| compound | symmetry | case | theory | adsorption energy E_ads of H2O on a surface metal or metalloid cation [eV] | adsorption energy E_ads of NH3 on a surface metal or metalloid cation [eV] | relative energy of adsorption ΔE_ad(H2O) − ΔE_ad(NH3) at a surface metal or metalloid ion [eV] |
|---|---|---|---|---|---|---|
| Mn8BaO16 | P2/c | (10-1)-oriented surface | r²SCAN+U | -1.17 | -1.08 | -0.09 |
| AlV3O9 | C2/c | (100) surface, on: cation | r²SCAN+U | -1.42 | -1.72 | 0.31 |